According to LAK on r2SCAN geometries, an O atom (bonded to 2 Ga and 1 Zn; 2.72 Å from the defect) at interstitial H (charge -1; as a hydroxyl; nearest metals Ga at 2.4 Å, Zn at 2.5 Å, Zn at 2.6 Å, Zn at 2.6 Å and Ga at 2.7 Å) in amorphous Ga-Zn oxide (Ga:Zn = 2:1) (remark: such values missed their lab check; a learned potential made the glass; metals trap two of the electrons; includes a lasting rearrangement of the glass) has a quadrupole coupling C_Q of ¹⁷O of 3.51 MHz. According to HSE06 on r2SCAN geometries, an O atom (bonded to 1 In and 3 Ga; to 1 In and 2 Ga without the defect; 3.82 Å from the defect) at an O vacancy (charge 0; the missing O was bonded to 3 Ga; nearest metals Ga at 1.9 Å, Ga at 2.2 Å, Ga at 2.4 Å, Ga at 2.6 Å and Ga at 3.9 Å) in amorphous In-Ga oxide (In:Ga = 1:5) (remark: such values missed their lab check; a learned potential made the glass) has a quadrupole coupling C_Q of ¹⁷O of -2.45 MHz.